| Crystal | Space group | Case | Theory | Formation energy [eV] |
|---|---|---|---|---|
| tetragonal Ba1 Nb2 O6 Sr1 | No. 123 | neutral V_Nb center, pure-element reservoirs, 30-atom supercell | DFT-PBE | 2.35 |